DFT-HSE06 run on 4H-SiC (space group P63mc), interstitial C next to interstitial F, 4H polytype, charge -2, spin 1/2, about Cs symmetry finished: combined contribution of all carbon atoms to the net spin magnetisation = 0.78 electrons, combined contribution of all fluorine atoms to the net spin magnetisation = 0.00 electrons, combined contribution of all silicon atoms to the net spin magnetisation = 0.22 electrons